DFT results

GFN1-xTB (tight binding) predicts that Bi2Te2Se in R-3m (-4.5% biaxial strain in the (0001) plane) has an energy relative to the unstrained cell of 18.82 meV/atom and a mean in-plane stress, positive in tension of -2.390 GPa.
PBE gives HgZnSe2 in P63mc (P3m1 order with 50% unlike pairs) an energy relative to the P3m1 order with 25% unlike pairs of 1.526 meV/atom.
PBE+D3(BJ) gives Zn2PBr in #160 a formation energy of -0.41 eV/atom.
PBE predicts that ordered AlP0.25As0.75 in #38 (+2.25% isotropic strain within the (001) plane) has a calculated smallest direct gap of 1.236 eV.